Simulation summary

crystal; space group; functional; remark; energy of mixing from Mg2OS and Zn2OS in the Pmmn structure [meV/atom]
MgZn3O2S2; Pmm2; HISS; doubtful: the cell and its end members may not have kept one structure; -40.51